First-principles data

Calculations on the elementary step RhCl(CO)₂* → Rh(CO)₂* + Cl* on NH-covered Rh(211) with 7.5 preadsorbed NH per nm² (1.07 nm² cell) with rev-vdW-DF2 (remark: this method missed its lab check on clean surfaces' barriers; the layer rearranges into a higher form than its reference, and a lower one may exist) yield an energy of the transition state relative to the gas-phase reactant of -3.10 eV.
With ωB97M-V/SMD//B3LYP-D4, we obtain for the oxidative attack of aqueous H₂O₂, together with HF, on the Si–Ge bond of the SiGe model cluster Si(OH)₃-GeH₃ (3 further explicit waters, etchant at 1 mol/L, its parts already together, multistep oxidation) (remark: this method missed its lab check) a Gibbs energy of the reactant complex relative to the separated reactants (25 °C) of 13.3 kJ/mol, a Gibbs energy of the intermediate relative to the separated reactants (adduct, 25 °C) of 69.5 kJ/mol, a Gibbs energy of the second transition state relative to the separated reactants (Ge-O forms, Si-Ge breaks, O-O breaks and 3 H transfers, 25 °C) of 101.5 kJ/mol and a Gibbs energy of the product complex relative to the separated reactants (25 °C) of -482.4 kJ/mol.
Calculations on the gas-phase dissociative ionization e⁻ + SnMe3(SMe) → SnMe2(SMe)⁺ + CH3 + 2 e⁻ with CCSD(T)//ωB97X-D3(BJ) (remark: not checked against measurements) yield a thermochemical threshold energy at 0 K of 9.26 eV.
Calculations on the aqueous cleavage of the W-O bond of WO2(OH)-OWO2OH (a cluster model of WO3) by NH2OH (by its O) (3 further explicit waters, etchant at 1 mol/L, a path on which the metal first binds the new group) with ωB97M-V/C-PCM//B3LYP-D4 (remark: this method missed its lab check; the change with temperature is unreliable; the metal has fewer neighbors than in many solids, so may react far more easily than its film; the metal may hold too few waters; ωB97M-V's barriers on metals are below measured ones; forms with a further bridge, which can be much lower, were left out) yield a log10 of the Eyring rate per bond in s⁻¹ (80 °C, 1 mol/L of etchant) of 6.0.
Calculations on germanium (100) surface, initially bare with p(2×2) buckled dimers, with 6.3 × 10¹⁴ S atoms/cm² adsorbed (1.28 nm² cell) with r2SCAN+rVV10 (remark: a rebuilt layer, which a real surface needn't reach) yield a mean Bader charge before the modification (surface Ge bonded to 2 S of the added atoms) of 0.07 e, a mean Bader charge after the modification (surface Ge bonded to 2 S of the added atoms) of 0.73 e, a mean length of the intact back bonds to Ge before the modification (surface Ge bonded to 2 S of the added atoms) of 2.475 Å and a mean length of the intact back bonds to Ge after the modification (surface Ge bonded to 2 S of the added atoms) of 2.475 Å.
Calculations on the (C_Si + C_Si) complex in zinc-blende silicon carbide (3C polytype, charge +1, Cs symmetry, local vibrational mode: the 5th highest of 5, mainly a stretch of C-C, in a phonon gap) with r2SCAN (remark: its lab check passed, but had no case like this) yield an isotope shift of the harmonic wavenumber (¹³C in place of ¹²C at both of the defect's C) of -2.3 cm-1.
With r2SCAN, we obtain for Ti substituting for Si at the Σ9 (221)[11̄0] symmetric tilt grain boundary in fluorite CoSi₂ (substituting for Si 2.8 Å from the boundary plane, one solute atom per 1.27 nm²) (remark: not checked against measurements) a segregation energy from a substitutional site in bulk CoSi2 (negative if bound) of -0.13 eV.
With HSE06, we obtain for a Rh_Y center in trigonal yttrium oxyfluoride a distance from the Rh atom to its nearest neighbour, O (charge +3) of 1.73 Å, a displacement of the Rh atom from the lattice site (charge +3) of 0.26 Å, a distance from the Rh atom to its nearest neighbour, O (charge +2) of 1.81 Å, a displacement of the Rh atom from the lattice site (charge +2) of 0.29 Å, a distance from the Rh atom to its nearest neighbour, O (charge +1) of 1.89 Å and a displacement of the Rh atom from the lattice site (charge +1) of 0.27 Å.